## InY<sub>3</sub>Se<sub>6</sub> (Cmc2<sub>1</sub>, no. 36)
r2SCAN+rVV10 results
heat of formation: -1.79 eV/atom

## Cs<sub>2</sub>SiS<sub>3</sub> (C2/m, no. 12)
DFT-HSE06 results
calculated min. direct gap: 4.08 eV
calculated SOC-corrected band gap: 4.04 eV

## pyroxene-type GaBiO<sub>3</sub>
strained cells' levels (r2SCAN, without spin-orbit coupling) results
hole deformation potential: 1.5 eV

## SnCdAg<sub>2</sub>Se<sub>2</sub>S<sub>2</sub> (C2, no. 5)
DFT-r2SCAN results
bulk modulus K: 52 GPa

## Tl<sub>4</sub>SiS<sub>4</sub> (Cc, no. 9)
DFT-HSE06 results
calculated min. direct gap: 2.98 eV
ρ: 5.98 g/cm3
formation energy with respect to competing phases: -25 meV/atom
expt.: Tl4SiS4 (monoclinic): density 6.59 g/cm³ (calculated from lattice parameters, X-ray)

## Zr<sub>3</sub>Y<sub>4</sub>O<sub>12</sub> (P-1, no. 2)
DFT-HSE06 results
cell volume per atom: 13.2 Å³ per atom

## spinel Cu<sub>2</sub>GeO<sub>4</sub> (I4<sub>1</sub>/amd, no. 141)
r2SCAN+U results
ρ: 5.88 g/cm3
formation energy with respect to competing phases: 16 meV/atom

## KBaBO3 (C2/m)
HSE06, on the structure from r2SCAN, of the electrons alone, at long wavelengths results
birefringence at the HSE06 level: 0.062
index of refraction calculated with HSE06: 1.690

## NaAs (P212121)
DFT-HSE06 results
calculated min. direct gap: 1.22 eV

## AlTe (P6<sub>3</sub>/mmc, no. 194)
a model fitted to full electron-phonon transport (PBEsol, on bands fitted to HSE06's, with spin-orbit coupling) results
optimal orientation-averaged p-type S²σ from a model fitted to full e-ph matrix elements: 8.2 μW/(cm K²)

## Co(C6H6O2N4S)2(NO3)2 (P-1)
DFT-r2SCAN results
ρ: 1.82 g/cm3
formation energy with respect to competing phases: 446 meV/atom
cohesive energy per atom: 4.58 eV/atom

## TiSc<sub>2</sub>O<sub>5</sub> (Pnma, no. 62)
DFT-HSE06 results
cell volume per atom: 11.1 Å³ per atom